First-principles data

Al8Hf2MgZn [Pmmm]; r²SCAN; magnetic moment: 0.0 Bohr magnetons per atom
BrF2In [Cc]; HSE06; calculated band gap: 3.0 eV
LuMo3 (001) surface [P4/nmm]; r²SCAN; work function φ: 3.0 eV
Cl2FGa [Ama2]; r2SCAN+rVV10; density ρ: 2.32 g/cm^3; ΔE vs. competing phases: 99 meV per atom; atomisation energy per atom: 3.43 eV atom⁻¹
C2TaTi (10-14) surface [R-3m], slab: large; the study of adsorption in BEEF-vdW (on RPBE's structures); BEEF-vdW error estimate for E_ads(H): 0.10 eV
Be6CuGeS14Zn6 [R3]; r2SCANh; cell volume per atom: 17 Å³ per atom
CoNi3 [I4/mmm]; r²SCAN; formation enthalpy: 0.0 eV atom⁻¹
OSn [Pca21]; r²SCAN; shear modulus μ: 14 GPa; Young's modulus E: 32 GPa
Br2NbS2 [C2/m]; G0W0 with spin-orbit coupling; calculated band gap: 2.8 eV
F8S [C2/m]; HSE06; calculated direct gap Eg^dir: 6.38 eV
InRe3S8W3 [R3]; HSE06; calculated band gap: 1.6 eV
C12GeSi11 [P31m]; r2SCAN+rVV10; shear modulus μ: 198 GPa; Young's modulus E: 461 GPa
NdOs4P12 skutterudite; r²SCAN; formation enthalpy: -0.7 eV atom⁻¹
CdN2Ni6Sn [Fm-3m]; r²SCAN; shear modulus μ: 69 GPa; Young's modulus E: 186 GPa
Co2OTi3V (100) surface [Fd-3m]; PBEsol; E_surf: 2.8 J m-2
LiGdSi2N4 [Pc]; HSE06; calculated direct gap Eg^dir: 4.64 eV
Co9I25Ni4PdSi13Y26 (0001) surface [R3]; RPBE; H adsorption energy (RPBE): -0.02 eV
ordered In0.5Ga0.5N [Pna21]; r²SCAN; cell volume per atom: 13 Å³ per atom
FeMnNb2RuSi [P21/m]; r²SCAN; formation enthalpy: -0.4 eV atom⁻¹
Fe5Ge4 [I4/m]; r²SCAN; maximum magnetic moment on an individual atom: 2.86 μB; saturation magnetic polarisation Js: 0.98 T; magnitude of the spin polarisation of the Fermi-level density of states: 5 %; energy advantage of parallel spin alignment over the best alternative arrangement: 7 meV per magnetic atom
C5N10RbY3 [P21/m]; r²SCAN; magnetic moment: 0.0 Bohr magnetons per atom
C6NTi7 [Immm]; r²SCAN; magnetic moment: 0.0 Bohr magnetons per atom
stannite Cu2ZnSiTe4 [I-42m]; a learned potential, on slabs that it relaxed and DFT didn't; ⟨γ⟩_Wulff (MLIP-relaxed slabs, not DFT-relaxed): 0.54 J m-2; surface area share of the dominant form in the equilibrium morphology (slabs relaxed by ML potential, not DFT): 34 %; flatness of the equilibrium crystal shape from slabs relaxed with a machine-learning potential rather than DFT: 1.2; equilibrium crystal shape (ECS) elongation from MLFF-relaxed slabs without DFT relaxation: 1; sphericity of the equilibrium crystal shape from slabs relaxed with a machine-learning potential rather than DFT: 0.95
Fe5InMnScSn5 (001) surface [Cmmm]; r²SCAN; Ead of F using r²SCAN: -0.84 eV
BaCu3Si [Pmma]; r²SCAN; density ρ: 5.37 g/cm^3; atomisation energy per atom: 3.82 eV atom⁻¹; total DOS at the Fermi energy: 0.452 per eV per atom
Rb5Ti4O6F9 [Cm]; HSE06; calculated direct gap Eg^dir: 4.00 eV; calculated energy gap including spin-orbit interaction: 3.99 eV; density ρ: 4.12 g/cm^3; ΔE vs. competing phases: 37 meV per atom
BaH7LuSr [C2/c]; r²SCAN; magnetic moment: 0.0 Bohr magnetons per atom
Ba3Mo3O20Rb2Re2 [I-4]; r²SCAN; weighted surface energy of the Wulff shape: 0.18 J m-2; Wulff area fraction of the main facet family: 66 %; particle flatness (Wulff model): 4.48; Wulff shape elongation: 1; 5 nm particle formation energy: -2.418 eV atom⁻¹
Ag2CdGeS4 [Pc]; the study of doping limits (r2SCAN, against HSE06's band edges); p-type pinning level E_pin − E_VBM: 0.42 eV; n-type doping limit (E_CBM − EF): 0.38 eV; lower of the two doping limits, each measured into the gap from its band edge: 0.38 eV
Pt2Zn (10-1) surface [P2/m]; r²SCAN; work function φ: 5.2 eV
F48Mn16Sr7Zn [P3]; HSE06; calculated band gap: 4.6 eV
Ca2HfO6Zr [P21/c]; r2SCAN, of the electrons alone, at long wavelengths; double refraction: 0.018; refractive index: 2.043